DFT results

| compound | space group | system | method | remark | result |
|---|---|---|---|---|---|
| HfZrO4 | Pc | Sc-N pair (Sc(Hf)–N(O)), ferroelectric orthorhombic phase with alternating (001) planes of Hf and Zr, q = +2, at the O site neighboring 2 Hf at 2.04–2.13 Å and 1 Zr at 2.17 Å | r²SCAN | - | Bader charge on a single Zr atom at 3.7 Å from the defect centre 2.68 e; Bader charge on a single O atom at 4.8 Å from the defect centre -1.32 e; Bader charge on a single O atom at 5.0 Å from the defect centre -1.33 e |
| clean (001) surface of monoclinic ZrO2 | - | ordered monolayer of the thiol C8H18S (R-SH → RS* + H*, R = octyl, H* on a surface anion), grafting density 3.73 molecules/nm², 1 per simulation cell | r2SCAN+rVV10 on rev-vdW-DF2 geometries | this kind of calculation missed its lab check; such changes were mostly too negative; the surface may rebuild to a lower form | Φ_coated − Φ_uncoated (step in E_vac at zero band bending) -1.02 eV |
| cubic Sc2O3 | Ia-3 | Zr-Zr pair (Zr(Sc)–Zr(Sc)), charge -2, on the Sc site with 6 O at 2.08 to 2.16 Å, atom: Sc with 6 O at 2.11 to 2.23 Å, 3.3 Å from the defect | r²SCAN | - | QTAIM atomic charge of Sc in the ground state 1.90 e |
| gas-phase ion-pair formation e⁻ + HfH(NMe2) → HfH⁻ + NMe2⁺ (rearranged) + e⁻ | - | - | PBE0-D3(BJ)//ωB97X-D3(BJ) | not checked against measurements; the spin-orbit correction may lower a closed shell slightly too much | thermodynamic threshold energy at 0 K 9.51 eV |
| elementary step (CH3)2NNH2* → CH3N(CH2)NH2* + H* on O-covered Mo(110) with 10.7 preadsorbed O atoms per nm² | - | surface cell area 1.12 nm² | harmonic transition-state theory on RPBE//rev-vdW-DF2 | the layer rearranges into a higher form than its reference, and a lower one may exist; the layer has a lower arrangement that the search missed; the barrier may be too high, as the path starts above the reactants' lowest state; may be too fast, as any rise to the separated fragments isn't counted | log₁₀ of the forward rate constant kf (s⁻¹) at 200 °C -6.4; log₁₀ of the forward rate constant kf (s⁻¹) at 300 °C -3.0; log₁₀ of the forward rate constant kf (s⁻¹) at 400 °C -0.7 |
| alpha-Al2O3 | R-3c | Hf on Al's site next to Zr on Al's site, charge -1, spin 1/2, about C1 symmetry, nucleus: Zr with 6 O at 2.08 to 2.23 Å, part of the defect and with the most spin | HSE | hardly checked against measurements for such a metal; much of the isotropic part may be the PAW potential's error; the isotropic part is numerically unsure by about 3 MHz; the orbital term is left out, and may be large; the isotropic part lacks core polarization | ⁹¹Zr hyperfine interaction tensor eigenvalue closest to zero 5.41 MHz; zirconium-91 principal hyperfine coupling (intermediate in magnitude) 24.8 MHz; ⁹¹Zr principal hyperfine coupling constant of largest magnitude 52.4 MHz |
| a (001) superlattice of anatase TiO2 and GeO2 | - | 5 and 1 cation planes in turn, stress-free, space group I-4m2, the ideal anatase cell's axes a ≤ b | GGA-PBEsol | the same calculation in PBEsol on the r2SCAN+rVV10 structure missed its lab check | optical dielectric constant ε_opt (E ∥ a) 6.34; high-frequency relative permittivity ε∞ in the b direction 6.34; optical permittivity ε∞ along c 5.96 |
| a-InGaZnO (In:Ga:Zn = 2:3:1) | - | O atom (bonded to 2 In and 2 Ga; 3.49 Å from the defect) at an O vacancy holding one H (charge +1; as H on metal; the missing O was bonded to 1 In, 1 Ga and 2 Zn; nearest metals Zn at 1.9 Å, Zn at 2.0 Å, Ga at 2.1 Å, In at 2.4 Å and In at 3.3 Å) | HSE06 on r2SCAN geometries | such values missed their lab check; a learned potential made the glass | ¹⁷O quadrupole coupling constant (C_Q) 3.01 MHz |
| bixbyite Y2O3 | - | substitutional Ni on the Y site, on Y bonded to 6 O at 2.28 Å on average, magnetization 2 μB per cell at charge -1 and 1 μB per cell at charge -2, not the lowest-energy form at charge -2 | r²SCAN | such energies were too low in their lab check | E_opt (vertical), electron photoionization to the conduction band from charge -2 2.55 eV |
| SiF* on Ir(100) | - | surface cell area 1.19 nm² | rev-vdW-DF2 | - | integral formation energy per adsorbate at 0.8 nm⁻² coverage, vs. HF(g), SiH4(g) and H2(g) -4.16 eV; integral formation energy per adsorbate at 5.0 nm⁻² coverage, vs. HF(g), SiH4(g) and H2(g) -4.26 eV; integral formation energy per adsorbate at 7.6 nm⁻² coverage, vs. HF(g), SiH4(g) and H2(g) -4.11 eV; integral formation energy per adsorbate at 8.4 nm⁻² coverage, vs. HF(g), SiH4(g) and H2(g) -3.95 eV; integral formation energy per adsorbate at 10.1 nm⁻² coverage, vs. HF(g), SiH4(g) and H2(g) -3.68 eV; integral formation energy per adsorbate at 10.9 nm⁻² coverage, vs. HF(g), SiH4(g) and H2(g) -3.48 eV |
| the transition state of the gas-phase protolysis HfH(CH3O)3 + H2 → HfH2(CH3O)2 + CH3OH | - | singlet path | ωB97X-D3(BJ) | - | breaking Hf–O bond length 2.16 Å; Mayer bond order of the breaking Hf–O bond 0.52; breaking H–H bond length 1.06 Å; H-H Mayer bond order (breaking bond) 0.44; interatomic distance R(Hf-H) of the incipient bond 2.09 Å; MBO(Hf···H) for the bond being formed 0.47 |
| Ni2Al3 | P-3m1 | I interstitial defect, another low-energy configuration, substitutional I on the Al sublattice with the ejected Al left off-lattice, I with 5 Ni and 6 Al neighbors and 0.28 Å from the closest Al site of the perfect crystal | r²SCAN | - | shortest iodine-nickel distance 2.42 Å; shortest iodine-aluminum distance 2.80 Å |
| wurtzite GaN | P63mc | substitutional Tc on the Ga site, charge +1, spin 1/2, about Cs symmetry, nucleus: N with 1 Tc at 1.92 Å and 3 Ga at 1.98 to 2.01 Å, 1.92 Å from the atom with the most spin | r2SCAN on HSE06 geometries | in a test radical the isotropic part was over 25% off the all-electron value | ¹⁴N isotropic hyperfine coupling constant 1.13 MHz; ¹⁴N anisotropic hyperfine constant b (A∥ = a + 2b) 2.43 MHz |
| bare θ-TaN(0001), ending in Ta | - | ordered monolayer of the phosphonic acid C4H11O3P (R-PO(OH)2 → RPO3H* + ½ H2, R = butyl), grafting density 3.36 molecules/nm², 1 per simulation cell | rev-vdW-DF2 | this kind of calculation missed its lab check; such tilts were far too large; a packing that reacted further is lower, so the layer may not last | chain tilt θt away from the perpendicular to the surface 86 degrees |
| intermediate in the gas-phase formation of TiH2I2 and BH2I from TiHI3 and BH3 via ligand exchange | - | singlet state, old and new bonds both present | ωB97M-V//ωB97X-D3(BJ) | not checked against measurements | enthalpy minus the summed enthalpies of the isolated reactants, all at 298 K -101.1 kJ mol⁻¹ |
| reaction AlH3(N(CH3)3)* → AlH2(N(CH3)3)* + H* on Al-terminated RuAl(100) precovered with 13.0 F per nm² | - | surface cell area 1.07 nm² | harmonic transition-state theory on rev-vdW-DF2 | this method missed its lab check on clean surfaces' barriers; the surface itself rearranges; the layer rearranges into a higher form than its reference, and a lower one may exist; no saddle, as the path falls straight to the products; may be too fast, as any rise to the separated fragments isn't counted | log10 γ (reaction probability per gas-phase collision with the surface, no blocking by the layer, 300 °C) 0.0 |
| the reaction NH3* → NH2* + H* on Ru(0001) precovered with 11.8 F per nm² | - | 1.02 nm² cell | harmonic transition-state theory on RPBE//rev-vdW-DF2 | the barrier may be too high, as the path starts above the reactants' lowest state | log₁₀ of the forward rate constant kf (s⁻¹) at 200 °C -15.0; log₁₀ of the forward rate constant kf (s⁻¹) at 300 °C -10.2; log₁₀ of the forward rate constant kf (s⁻¹) at 400 °C -6.8; log10 of the reverse rate coefficient in s⁻¹ per surface site at 300 °C, for unit coverages of the reacting species 5.7; log10 γ (reaction probability per gas-phase collision with the surface, no blocking by the layer, 300 °C) -15.1 |
| Al diffusion along the Σ9 (221)[1-10] symmetric tilt grain boundary in fcc Cu | - | - | RPBE | the same calculation in r2SCAN missed its lab check | diffusion barrier of the Al_CuV_Cu pair along [1-10] 0.39 eV; diffusion barrier of the Al_CuV_Cu pair along [11-4] 0.39 eV; Al interstitial(cy) migration barrier along [1-10] 0.35 eV; Al interstitial(cy) migration barrier along [11-4] 0.48 eV |
| amorphous In-Zn mixed oxide with a molar In-to-Zn ratio of 1:1 | - | In atom (bonded to 6 O; 2.57 Å from the defect) at interstitial H (charge +1; as a hydroxyl; nearest metals Zn at 2.2 Å, In at 2.6 Å, In at 2.7 Å, In at 2.7 Å and In at 2.9 Å) | r²SCAN | such values missed their lab check, which had only other elements; a learned potential made the glass; the sign means little, as η is near 1 | ¹¹⁵In nuclear quadrupole coupling constant (C_Q) -222 MHz; asymmetry parameter of the nuclear quadrupole interaction 0.94 |
| amorphous In-Ga mixed oxide with a molar In-to-Ga ratio of 1:5 | - | Ga atom (bonded to 4 O; to 5 O without the defect; 3.70 Å from the defect) at an O vacancy (charge 0; the missing O was bonded to 1 In and 2 Ga; nearest metals Ga at 1.3 Å, Ga at 1.4 Å, In at 2.6 Å, Ga at 3.3 Å and In at 3.7 Å) | r²SCAN | not checked against measurements; a learned potential made the glass; with the core hole its sign may differ | Ga 1s binding energy shift in the initial-state approximation, relative to the Ga mean in the pristine film -0.07 eV; initial-state Ga 1s core-level binding energy shift relative to the same atom in the defect-free structure -0.08 eV |
| MgO | Fm-3m | Sc-Li pair (Sc(Mg)–Li(Mg)), charge +1, spin 1/2, about Cs symmetry, nucleus: O with 5 Mg at 2.14 to 2.21 Å and 1 Li at 2.32 Å, with the most spin | HSE | HSE06, which gave the structure, may spread the hole too far | isotropic ¹⁷O hyperfine constant A_iso -37.2 MHz; ¹⁷O dipolar hyperfine coupling T (A∥ = a_iso + 2T) -100 MHz; ¹⁷O quadrupolar coupling constant CQ -13.0 MHz; nuclear quadrupole coupling asymmetry η 0.01; Voronoi spin population of the atom 0.658 electrons; s-orbital spin population in the atom's PAW sphere 0.010 electrons |
| diamond cubic Si | Fd-3m | N-Al pair (N(Si)–Al(Si)), overall spin moment 0 μB when the defect charge is 0, 1 μB when it is -1 | DD-r2SCAN | such values missed their lab check | E_opt (vertical), electron photoionization to the conduction band from charge -1 0.90 eV; classical (Franck-Condon) emission energy for radiative hole capture at charge -1 0.25 eV |
| a Ge dangling bond (backed by two Ge and one Si) near the interface of SiO2 on relaxed Si0.25Ge0.75(001) | - | 0.5 Å into the Si0.25Ge0.75 from interface 2, total charge 0, reaction: Ge• + NH3 → Ge-NH2 + H | r²SCAN | one path at one site in one model; the bonds that change differ from those named; the released atom ends up bonded, not free; the reactants have a lower arrangement; not checked against measurements | ΔEIS vs. DB⁰ + NH3(g) -0.12 eV |
| the reaction Pt(CH3)3(Cp)* → Pt(cyclo[CCHCHCHCH])(CH3)3* + H* on Si-terminated PtSi(011) (axes b < a < c) precovered with 2.5 H per nm² | - | 1.58 nm² cell | harmonic transition-state theory on optB88-vdW//rev-vdW-DF2 | the same calculation in rev-vdW-DF2 missed its lab check on clean surfaces' barriers; may be too fast, as any rise to the separated fragments isn't counted | log₁₀ of the forward rate constant kf (s⁻¹) at 200 °C 6.9; log₁₀ of the forward rate constant kf (s⁻¹) at 300 °C 7.8; log₁₀ of the forward rate constant kf (s⁻¹) at 400 °C 8.5 |
| amorphous SiO2 with 4.1 OH per nm² | - | band of the bend of OH bonded to Si (mixed with the motion of the slab's own bonds; the lower in wavenumber of 2 such; one mode per cell) at the reacting site before the step O-H* + SiHCl3 → O-SiHCl2* + HCl, 1.5 nm² cell | r2SCAN+rVV10 | not checked against measurements; one small patch, and a learned potential made the glass; less sure, as it couples to atoms that were held | surface-normal component of the infrared intensity per cell 20 km/mol |
| wurtzite BeO | P63mc | substitutional B on the Be site, overall spin moment 0 μB when the defect charge is +1, 1 μB when it is 0 | DD-r2SCAN + one-dimensional multiphonon theory with HSE06 coupling | one charge is never the lowest (negative U); one vibration describes it poorly; from an extrapolated curve; other routes probably dominate; such values missed their lab check badly, and real capture can be far faster | σn(T = 300 K) for direct multiphonon capture of an electron at a defect of charge +1 5.5e-16 cm² |
| BN | F-43m | substitutional Fe on the B site, charge 0, spin 5/2, about Td symmetry, nucleus: B with 4 N at 1.54 to 1.57 Å, 5.13 Å from the atom with the most spin, mean of 12 alike | HSE | - | ¹¹B quadrupolar coupling constant CQ 0.12 MHz; Voronoi spin population of the atom 0.001 electrons; local p-channel spin population (PAW-sphere projection) 0.001 electrons |
| amorphous In-Ga mixed oxide with a molar In-to-Ga ratio of 1:2 | - | O atom (bonded to 1 In and 2 Ga; 3.42 Å from the defect) at interstitial H (charge -1; as H on metal; nearest metals In at 1.8 Å, Ga at 2.3 Å, Ga at 2.5 Å, In at 3.0 Å and In at 3.1 Å) | HSE06 on r2SCAN geometries | such values missed their lab check; a learned potential made the glass; usually not the lowest form at this charge | ¹⁷O quadrupole coupling constant (C_Q) 6.06 MHz |
| Ta | Im-3m | interstitial helium atom at the 1/2⟨111⟩ edge dislocation, Burgers vector b = 1/2⟨111⟩, ξ = ⟨112⟩, glide on (110), linear defect density of 1 per 8.0 Å | RPBE on PBEsol geometries | the same calculation in r2SCAN missed its lab check | defect–dislocation binding energy, positive for attraction 0.72 eV |
| oxygen interstitial near the heterointerface of an amorphous HfO2 film on amorphous InGa3Zn2O8 | - | depth of 0.7 Å in amorphous HfO2 from interface 1, 2 O neighbor(s) in charge state +2, 2 Hf and 2 Zn neighbor(s) in charge state -2 | HSE | one site in one model; includes a wider rearrangement of the stack; not converged with the cell's size; this method missed its lab check | effective Hubbard correlation energy U of the defect at charge +1 0.07 eV; effective Hubbard correlation energy U of the defect at charge 0 1.08 eV; effective Hubbard correlation energy U of the defect at charge -1 -0.85 eV |
| the aqueous cleavage of the Si-O bond of Si(C6H5)(OH)2-OSiH3 (a cluster model of a low-k film or a silane's monolayer) by acid hydrolysis with H3O⁺ | - | 3 further explicit waters, etchant at 1 mol/L, associative path | PBE0-D3(BJ)/SMD//B3LYP-D4 | this method missed its lab check; probably too high, as the hydronium must stay beside the bond | largest free energy barrier at 25 °C measured from the reactants or any preceding minimum 80.4 kJ mol⁻¹; log10 of the Eyring rate constant per bond (s⁻¹) at 25 °C and 1 M etchant -1.3 |
| one Cu atom on free-standing monolayer 1T-PtSe2 with one Pt vacancy | - | - | r2SCAN+rVV10 | not checked against measurements; may not be converged; a trap on the path costs more to leave; from below, a trap on the path costs more to leave; leaving the opening costs more | energy barrier for penetration through the sheet from below, measured from the landing site 1.16 eV |